First-principles data

## MgY2Ag [P4/mmm], (110) surface, 7.8 Å film
r2SCAN results
N(E) within ~0.2 eV of E_F: 1.184 states/eV per atom